Q: What does optB88-vdW//r2SCAN+rVV10 give for the reaction O-H* + HfCl4 → O-HfCl3* + HCl at a full inhibitor layer of FC6H4NH2 (bound by FC6H4NH2 + OH* → C6H5NF* + H2O; 3.3 per nm²), less one molecule per cell, on amorphous HfO2 with 6.7 OH per nm² (1.19 nm² cell) (remark: not checked against measurements; one patch of a glass that a learned potential made)?
A: The transition-state energy relative to the separated reactants is -1.00 eV, the transition-state energy relative to the adsorbed state is 1.57 eV, the change in transition-state energy on inhibition, inhibited minus uninhibited, most favourable site on each surface is 0.49 eV, the reaction energy before product desorption, relative to the separated reactants is -1.37 eV and the overall reaction energy, separated reactants to separated products is -1.26 eV.

Task: estimate the r2SCAN+rVV10 result for the reaction C3H7O* → C3H6O + H* at a full inhibitor layer of isopropanol (bound by iPrOH → C3H7O* + ½ H2; 3.4 per nm²) on bare Cu(111) slab (simulation cell cross-section 1.48 nm²) (remark: this method missed its lab check on layers' densities and losses).
Answer: activation barrier 1.18 eV, energy of reaction to the adsorbed products 0.57 eV, reaction energy after desorption of the gaseous product 1.11 eV and gaseous product desorption energy 0.54 eV

Task: estimate the r2SCAN+rVV10 result for the reaction MoO2(acac)2 → C10H13MoO6* + H* (by C-H scission; MoO2(acac)2 = bis(acetylacetonato)dioxomolybdenum) at a full inhibitor layer of (dimethylamino)trimethylsilane (bound by SiMe3(NMe2) → SiC5H14N* + ½ H2; 2.0 per nm²), less one molecule per cell, on bare W(110) (1.48 nm² cell) (remark: not checked against measurements).
Answer: transition-state energy relative to the separated reactants -5.33 eV, transition-state energy relative to the adsorbed state 0.27 eV, change in transition-state energy on inhibition, inhibited minus uninhibited, most favourable site on each surface 0.98 eV and reaction energy before product desorption, relative to the separated reactants -6.30 eV

Task: estimate the r2SCAN+rVV10 result for the reaction O-H* + Ir(MeCp)(chd) → O-Ir(chd)* + MeCpH (Ir(MeCp)(chd) = (1,3-cyclohexadiene)(methylcyclopentadienyl)iridium) at a full inhibitor layer of (dimethylamino)trimethylsilane (bound by SiMe3(NMe2) + H* → SiC3H9* + C2H7N; 0.7 per nm²) on methylated a-SiO2 slab modeling SiOCH, bearing 2.8 Si-CH3 groups and 1.4 OH groups per nm² (simulation cell cross-section 1.45 nm²) (remark: one patch of a glass that a learned potential made; the slab may have a lower form).
Answer: reacting H-C distance at the transition state 1.39 Å, reacting Ir-O distance at the transition state 2.08 Å, reacting O-H distance at the transition state 1.22 Å, reacting Ir-C distance at the transition state, shortest of 5 2.22 Å and transition-state Ir···C separation, maximum of 5 reacting pairs 3.35 Å

Q: What does transition-state theory on r2SCAN+rVV10 (no better than guessing on published processes) give for the initial uptake of tricarbonyl(2,3-dimethylbutadiene)ruthenium with no inhibitor on bare ruthenium(0001) versus amorphous InGaZnO4, OH coverage 6.9 nm⁻² (gas-phase precursor at a pressure of 10 Pa) (remark: this method missed its lab check on sticking probabilities; first steps on ideal surfaces, not a film's selectivity; one patch of a glass that a learned potential made; the limits are for a further step that takes 1 s or no time; the slab has a lower form; this approach missed its lab check on selectivity; uptake on Ru(0001) may be too high)?
A: The lower bound on the orders of magnitude by which uptake is faster on Ru(0001) than on InGaZnO4 at 150 °C is 7.6, the lower bound on the orders of magnitude by which uptake is faster on Ru(0001) than on InGaZnO4 at 250 °C is 7.4, the lower bound on the orders of magnitude by which uptake is faster on Ru(0001) than on InGaZnO4 at 350 °C is 7.2, the upper limit of the log10 uptake-rate ratio Ru(0001)/InGaZnO4 at 150 °C is 12.4, the upper limit of the log10 uptake-rate ratio Ru(0001)/InGaZnO4 at 250 °C is 11.6 and the upper limit of the log10 uptake-rate ratio Ru(0001)/InGaZnO4 at 350 °C is 10.6.

Q: What does optB88-vdW//r2SCAN+rVV10 give for RuO4 adsorbed on β-Si3N4(0001) with 6.0 Cl and 6.0 NH per nm² (1.50 nm² cell) (remark: not checked against measurements)?
A: The energy of molecular adsorption, with negative values meaning bound is -0.32 eV.

Task: estimate the transition-state theory on r2SCAN+rVV10 result for the reaction Mo(CO)6 → Mo(CO)5* + CO* at a full inhibitor layer of pyridine (bound by pyridine → C5H4N* + ½ H2; 4.5 per nm²), less one molecule per cell, on bare TiN(100) (1.78 nm² cell, gas at 10 Pa) (remark: not checked against measurements; with estimated vibrations).
Answer: log10 of the rate constant of the reverse reaction in s⁻¹ at 250 °C 5.8

Q: What does r2SCAN+rVV10 give for the reaction HfCp(NMe2)3 → Hf(C5H5)(NMe2)2* + NMe2* (HfCp(NMe2)3 = (cyclopentadienyl)tris(dimethylamido)hafnium) at a full inhibitor layer of 1-octanethiol (bound by OctSH → C8H17S* + ½ H2; 5.7 per nm²) on bare Ru(0001) slab (simulation cell cross-section 1.57 nm²) (remark: not checked against measurements; a structure isn't fully relaxed; a surface atom is drawn up, over an unknown barrier; from a constrained structure, not a true saddle; the inhibitors move aside, over an unknown barrier)?
A: The transition-state energy relative to the separated reactants is 7.88 eV, the transition-state energy relative to the adsorbed state is 8.41 eV and the change in transition-state energy on inhibition, inhibited minus uninhibited, most favourable site on each surface is 10.37 eV.

Task: estimate the transition-state theory on ωB97M-V//r2SCAN+rVV10 result for the reaction O-[C4H11Si]* + MoO2Cl2 → O-MoOCl2(O[C4H11Si])* at a full inhibitor layer of butylsilane (bound by SiH3(nBu) + H* → SiC4H11* + H2; 2.7 per nm²), less one molecule per cell, on a-Al2O3 with an OH site density of 7.2 sites/nm² (1.11 nm² surface unit cell, gas-phase pressure of 10 Pa) (remark: not checked against measurements; an unconfirmed saddle; one patch of a glass that a learned potential made; the product can fall back, so it assumes a further step that takes 1 s; the slab has a lower form; the top may be a constrained point on the way into the layer; with estimated vibrations).
Answer: log10 of the net turnover frequency in s⁻¹ at 250 °C, neglecting competing reactions -4.3, log10 of the net turnover frequency in s⁻¹ at 400 °C, neglecting competing reactions -6.6 and log10 of the net turnover frequency in s⁻¹ at 550 °C, neglecting competing reactions -8.0

Q: What does optB88-vdW//r2SCAN+rVV10 give for HfCl4 adsorbed on a full inhibitor layer of 3-hexyne (bound by hexyne + H* → C6H11*; 2.8 per nm²), less one molecule per cell, on wurtzite CoO(0001) with 5.7 bridging OH per nm² (a model of cobalt's native oxide) (1.40 nm² cell) (remark: not checked against measurements; includes a rearrangement of the surface; this method nearly closes the oxide's gap)?
A: The energy of molecular adsorption, with negative values meaning bound is -2.93 eV.

Task: estimate the r2SCAN+rVV10 result for the reaction MoF6 → MoF4* + F* + F* at a full inhibitor layer of trimethoxy(propyl)silane (bound by Si(nPr)(OMe)3 → SiC5H13O2* + CH2O* + ½ H2; 2.0 per nm²) on bare Mo(110) slab (simulation cell cross-section 1.54 nm²) (remark: not checked against measurements; the inhibitors move aside, over an unknown barrier).
Answer: reaction energy before product desorption, relative to the separated reactants -3.80 eV

Q: What does transition-state theory on optB88-vdW//r2SCAN+rVV10 give for the reaction Si-H* + Hf(MeCp)2Me(OMe) → Si-Hf(MeCp)2(OMe)* + CH4 (Hf(MeCp)2Me(OMe) = methoxo(methyl)bis(methylcyclopentadienyl)hafnium) on 4H-SiC(0001), with one H on each top Si atom (0.98 nm² cell, gas at 10 Pa) (remark: r2SCAN+rVV10 missed its lab check on sticking probabilities; a lower path may exist; on the hexagonally stacked one of this polytype's two terraces)?
A: The Arrhenius parameter E_a for the rate constant from the adsorbed state at 250 °C is 2.32 eV, the log10 of the surface reaction rate constant relative to the adsorbed state, k in s⁻¹, T = 250 °C is -10.7, the log10 of the rate constant of the reverse reaction in s⁻¹ at 250 °C is -3.3 and the log10 of the reaction probability per impingement at T = 250 °C is -21.5.